{"compound": "Mo3Se5S", "system": "2D slab", "method": "HSE06@PBE", "remark": "doubtful", "electron affinity [eV]": 3.64}
{"compound": "CsLiS", "space_group": "P63/mmc", "system": "(11-20) surface, 8.5 Å film", "method": "GGA-PBE", "electron affinity [eV]": 1.49}
{"compound": "w-boron nitride", "system": "(10-10) slab, thickness t = 8.8 Å", "lab value": "BN (cubic, F-43m): electron affinity = -0.3 eV", "method": "optB88-vdW", "electron affinity [eV]": 2.76}
{"compound": "PbHgSe2", "space_group": "R3m", "system": "sheet, 3 layers", "method": "DFT-LDA", "remark": "doubtful", "electron affinity [eV]": 4.90}